Simulation summary

r2SCAN predicts that SnZn2SiO6 in R3, rhombohedral ((11-20) biaxial strain, ε = +3%) has a harmonic mean of the directional hole effective masses of 2.641 mₑ, an energy difference ΔE with respect to the unstrained lattice of 19.32 meV atom⁻¹ and an avg. in-plane stress (+ = tension) of 10.32 GPa. r2SCAN gives La2GeSiO7 in Cm, monoclinic (lattice parameters set to In2GeSiO7 values) (remark: doubtful) a harmonic mean of the directional hole effective masses of 2.450 mₑ. mBJ predicts that K2NiF4-type SnSr2O4 in I4/mmm, tetragonal ((110) biaxial strain, ε = -0.8%) (remark: doubtful) has a harmonic mean of the directional hole effective masses of 1.764 mₑ. GFN1-xTB (tight binding) predicts that Ti3ZrO8 in P1, triclinic ((001) plane strained biaxially by +1%, remaining dimensions unchanged) (remark: doubtful: it relaxed to a cell whose proportions differ from the given one's by over 8%) has a harmonic mean of the directional hole effective masses of 1.509 mₑ, an energy difference ΔE with respect to the unstrained lattice of 1.170 meV atom⁻¹ and an avg. in-plane stress (+ = tension) of 1.459 GPa. r2SCAN predicts that Ta2O5 in Pmmn, orthorhombic has a harmonic mean of the directional hole effective masses of 2.150 mₑ. PBEsol predicts that ZrHf4O10 in C2/m, monoclinic (remark: doubtful) has a harmonic mean of the directional hole effective masses of 0.704 mₑ. optB88-vdW predicts that TiSiC2 in R3m, rhombohedral ((0001) plane strained biaxially by +2%, remaining dimensions unchanged) has a harmonic mean of the directional hole effective masses of 1.432 mₑ, an energy difference ΔE with respect to the unstrained lattice of 12.22 meV atom⁻¹ and an avg. in-plane stress (+ = tension) of 7.791 GPa. PBE predicts that SnZn2GeN4 in Pc, monoclinic has a harmonic mean of the directional hole effective masses of 0.273 mₑ.